compound, symmetry, case, method, remark, result
AlNiSc, P31m, "gallium substitutional on aluminum, 1 in 9", TM, doubtful: it includes the strain energy of another functional's geometry, ΔE_sub -0.25 eV
Hf5Ru6Ta, Immm, "neutral tantalum-on-hafnium antisite (site 1 of 3), 24-atom cell", vdW-DF-cx, -, mean density of states in a window of roughly ±0.4 eV centred on EF 0.629 states/eV per atom